{"compound": "NaScAs2O7", "space_group": "C2, monoclinic", "system": "neutral O vacancy (V_{O}) (site 1 of 4), 33-atom cell, from the pure elements", "method": "r2SCAN", "defect formation energy [eV]": 3.00}
{"compound": "GaAl3PAs3", "space_group": "P3m1", "system": "neutral As-on-Ga antisite, 32-atom cell, from the pure elements", "method": "HSE06", "remark": "doubtful: it includes the strain energy of another functional's geometry", "defect formation energy [eV]": 2.42}
{"compound": "TaWS2Se2", "space_group": "R3m, rhombohedral", "system": "neutral S vacancy (V_{S}) (next to 3 W), 24-atom cell, from the pure elements", "method": "MACE-MPA-0 (machine-learned potential)", "remark": "doubtful: it includes the strain energy of another functional's geometry", "defect formation energy [eV]": 3.30}
{"compound": "BaCa2LaNi", "space_group": "P4/mmm, tetragonal", "system": "neutral antisite La on the Ba sublattice (La_{Ba}), 30-atom cell, from the pure elements", "method": "PET-OMAD-S (machine-learned potential)", "defect formation energy [eV]": 0.28}
{"compound": "Mg2FeH6", "space_group": "Fm-3m, cubic", "system": "neutral H vacancy (V_{H}), 36-atom cell, from the pure elements", "method": "MACE-MPA-0 (machine-learned potential)", "defect formation energy [eV]": 1.03}
{"compound": "MnAu5Zn2", "space_group": "Pbam, orthorhombic", "system": "neutral Au vacancy (V_{Au}) (site 1 of 3), 32-atom cell, from the pure elements", "method": "r2SCAN", "defect formation energy [eV]": 0.54}
{"compound": "AuInSb", "space_group": "P3m1, trigonal", "system": "neutral In vacancy (V_{In}), 27-atom cell, from the pure elements", "method": "optB86b-vdW", "remark": "doubtful: it includes the strain energy of another functional's geometry", "defect formation energy [eV]": 0.82}
{"compound": "Ba3Zr2O6", "space_group": "I4/mmm, tetragonal", "system": "neutral Ba vacancy (V_{Ba}) (8-fold site), 33-atom cell, from the pure elements", "method": "r2SCAN", "defect formation energy [eV]": 2.42}